1. amorphous InGaZnO4 generated with a cooling rate of 3 K/ps, O atom (of a hydroxyl; neighbours Zn at 2.02 Å (which has 4 O), In at 2.15 Å (6 O), In at 2.46 Å (6 O); H at 0.969 Å; 0.97 Å from the defect) at interstitial H (charge +1; as a hydroxyl; nearest metals Zn at 2.4 Å, In at 2.6 Å, In at 2.7 Å, In at 2.8 Å and In at 2.8 Å): r²SCAN (remark: not checked against measurements; a learned potential made the glass; without the cell's charged background, about 0.2 eV higher per unit of positive charge; with the core hole its sign may differ) initial-state O 1s binding-energy shift (relative to its element's mean in the defect-free film) 1.08 eV, initial-state O 1s binding-energy shift (relative to the same atom without the defect) 1.24 eV